AgGaPdPt (P4mm) was studied in WC, where its DOS within ~0.4 eV of EF equals 0.269 states/eV per atom.
Within SevenNet-0 (machine-learned potential), Cu_Pd× (site 3 of 3) in CuGa6Pd5 (C2/m) (36-atom cell, chemical potentials of the pure elements) (remark: doubtful: it relaxed to a cell whose proportions differ from the given one's by over 8%) is found to have a defect formation enthalpy ΔHf of 1.0 eV.